DFT results

Q: What does r2SCAN meta-GGA give for Ga7PAs6 (R3m)?
A: The average electron effective mass is 0.07 m₀.

Task: estimate the HSE06 hybrid DFT result for a 2D sheet of TiS$_{2}$.
Answer: electron affinity 5.45 eV

Q: What does rSCAN give for NiV (P4/mmm) (-1% uniaxial deformation along [001])?
A: The DOS near E$_{F}$ (about ±0.2 eV) is 0.923 states/eV per atom and the mean Fermi velocity ⟨v$_{F}$⟩ is 3.737 10⁵ m/s.

Task: estimate the SevenNet-l3i5 (machine-learned potential) result for AgV$_{6}$Se$_{8}$ (R-3).
Answer: C$_{44}$ 21.06 GPa, polycrystalline Poisson's ratio ν (Hill average) 0.367, v$_{L}$ (polycrystal) 3.843 km/s, v$_{t}$ (polycrystal) 1.760 km/s and Debye temperature Θ$_{D}$ from the average sound velocity 218.3 K

Q: What does r2SCAN meta-GGA give for Zn$_{4}$PbTe$_{5}$ (R-3m) (at a pressure of 4 GPa)?
A: The atomic volume is 23.9 Å^3/atom.

Task: estimate the r2SCAN meta-GGA result for HfPt2Al (Fm-3m).
Answer: atomic volume 16.5 Å^3/atom

Q: What does r²SCAN+D3(BJ) give for TiHf$_{3}$S$_{4}$Se$_{4}$ (P-3m1) (+1% biaxial strain parallel to (0001))?
A: The strain energy is 1.975 meV atom⁻¹ and the avg. in-plane stress (+ = tension) is 1.545 GPa.

Q: What does GGA-PBEsol give for BaPd2S4 (P21/m) (+1.6% biaxial strain in the (001) plane, other dimensions held)?
A: The average electron effective mass is 1.09 m₀.

Task: estimate the r2SCAN meta-GGA result for GaIr$_{3}$C (Pm-3m).
Answer: theoretical density 16.32 g/cc, mean distance to the closest neighbouring atom 2.199 Å, cell parameter a 4.061 Å and average distance from the Ir site to its 2 nearest neighbors 2.031 Å

Q: What does GGA-PBEsol give for Ir2AgCu3Al2 (R3m) (-1% biaxial strain in the (0001) plane)?
A: The DOS near E$_{F}$ (about ±0.2 eV) is 0.444 states/eV per atom, the strain energy is 3.541 meV atom⁻¹ and the avg. in-plane stress (+ = tension) is -4.050 GPa.

Task: estimate the r2SCAN meta-GGA result for AlIn$_{2}$AsSb$_{2}$ (F222).
Answer: calculated band gap E$_{g}$ 0.00 eV

Q: What does r2SCAN meta-GGA give for Y2MnZrS6 (R3) (+1.6% biaxial strain in the (10-10) plane)?
A: The atomic volume is 23.3 Å^3/atom.

Q: What does GGA-PBEsol give for AlRuCrHf (F-43m) (UUDD spin arrangement)?
A: The maximum spin magnetic moment on a single atom is 2.456 Bohr magnetons, the relative energy (ferromagnetic start = 0) is 170.4 meV per Cr atom and the DOS near E$_{F}$ (about ±0.4 eV) is 0.532 states/eV per atom.

Q: What does HSE06 hybrid DFT give for InGa6As7 (R3m) (remark: doubtful: it includes the strain energy of another functional's geometry)?
A: The formation energy per atom is -0.44 eV atom⁻¹.

Task: estimate the rSCAN result for PtNi3SiGe (P-6m2).
Answer: formation energy per atom -0.26 eV atom⁻¹

Task: estimate the WC result for Ti$_{4}$O$_{5}$ (I4/m).
Answer: DOS near E$_{F}$ (about ±0.2 eV) 0.439 states/eV per atom